UAuCu4 (F-43m): theory against experiment

Lattice constant a. Calculations give 7.019 Å with GGA-PBEsol. In the lab it is 7.079 Å (AuBe5 type, annealed 8 days at 727 C, X-ray diffraction).

Band gap. Calculations give 0.00 eV with HSE, 0.00 eV with OFR2, 0.00 eV with r²SCAN, 0.00 eV with GGA-PBEsol and 0.00 eV with DFT-LDA. Experiment gives 0 eV (AuBe5 type, a metal, no gap).